Computed values

[DFT-HSE06] monoclinic HfO2, (C_O–Mg_Hf) defect complex, charge +1, spin 1/2, on the O site with 3 Hf at a mean 2.08 Å, about C1 symmetry, nucleus: O with 1 C at 1.41 Å, 2 Hf at 2.22 to 2.42 Å and 1 Mg at 2.34 Å, 1.41 Å from the atom with the most spin: net p-electron spin within the atom's projector augmented-wave sphere = 0.088 electrons
[DFT-HSE06] wurtzite GaN [P63mc], Mn on Ga's site next to P on N's site, charge +1, spin 3/2, about Cs symmetry, nucleus: N with 1 Mn at 1.89 Å and 3 Ga at 1.98 to 1.99 Å, 1.89 Å from the atom with the most spin: net p-electron spin within the atom's projector augmented-wave sphere = -0.082 electrons